compound, symmetry, functional, "near-Fermi-level density of states (DOS, window half-width ≈ 0.2 eV) [states/eV per atom]"
NbZr3Si2Ge2, "Pm, monoclinic", LAK, 0.409